DFT results

SCAN+rVV10 gives Hf2ZrAl (P4/mmm) an average DOS within approximately ±0.2 eV of the Fermi level of 0.701 states/eV per atom and an average Fermi velocity of 3.098 10⁵ m/s.